Calculated properties

formula, symmetry, case, theory, result
hexagonal MoP, -, "(11-20) slab, 6.4 Å film", GGA-PBEsol, D(E) averaged from about 0.2 eV below to about 0.2 eV above EF 0.759 states/eV per atom
Ni1 O2 Sr1, Cmcm, "(001) slab, 3.7 Å film", LDA, D(E) averaged from about 0.2 eV below to about 0.2 eV above EF 0.948 states/eV per atom; degree of spin polarisation around EF -94.61 %; largest local spin magnetic moment μ_spin 0.716 μ_B
MnFe2Ni9, P-3m1, "(0001) surface, 18.2 Å film", GGA-PBEsol, D(E) averaged from about 0.2 eV below to about 0.2 eV above EF 0.829 states/eV per atom; degree of spin polarisation around EF -47.85 %; largest local spin magnetic moment μ_spin 3.067 μ_B
FeB-type TiSi, -, -, r²SCAN, D(E) averaged from about 0.2 eV below to about 0.2 eV above EF 0.277 states/eV per atom
RhCo2, -, "(001) film, about 12 Å thick ({110} on the underlying cubic axes), with Fe for the outermost Co", WC, D(E) averaged from about 0.2 eV below to about 0.2 eV above EF 1.585 states/eV per atom; degree of spin polarisation around EF -36.15 %; largest local spin magnetic moment μ_spin 2.878 μ_B
RuCoNiCu, I-4m2, -, GGA-PBE, D(E) averaged from about 0.2 eV below to about 0.2 eV above EF 1.382 states/eV per atom; ⟨vF⟩ 2.084 10⁵ m/s
TaTiC2, P4/mmm, "(110) surface, 4.4 Å film", GGA-PBEsol, D(E) averaged from about 0.2 eV below to about 0.2 eV above EF 0.361 states/eV per atom
W, -, "(110) slab, 4.5 Å film", GGA-PBEsol, D(E) averaged from about 0.2 eV below to about 0.2 eV above EF 1.013 states/eV per atom
NbSeTe, P63mc, "sheet, 1 layer", PBE+D3(BJ), D(E) averaged from about 0.2 eV below to about 0.2 eV above EF 1.035 states/eV per atom
TiVSi4, F222, "(110) surface, 6.1 Å film", GGA-PBE, D(E) averaged from about 0.2 eV below to about 0.2 eV above EF 0.865 states/eV per atom
Al2 Cu1 Ni1 Pt1, P3m1, "(11-20) slab, 8.1 Å film", GGA-PBE, D(E) averaged from about 0.2 eV below to about 0.2 eV above EF 0.532 states/eV per atom
Co1 Ge1 Ni1 Si1, -, "(001) surface slab, about 9 Å thick (on the ordered crystal's own axes), with Ru for the outermost Co", GGA-PBE, D(E) averaged from about 0.2 eV below to about 0.2 eV above EF 0.421 states/eV per atom